First-principles data

KAgO (I4/mmm, #139) by r2SCAN+rVV10 => magnetic moment 0.00 μ_B/atom
TiTaNb (P4/nmm, #129) by r²SCAN => magnetic moment 0.00 μ_B/atom
Y$_{2}$Ni$_{3}$ (Cmce, #64) by r²SCAN => magnetic moment 0.00 μ_B/atom
S$_{18}$Cl$_{2}$ (C2, #5) by r2SCAN+D4 => magnetic moment 0.00 μ_B/atom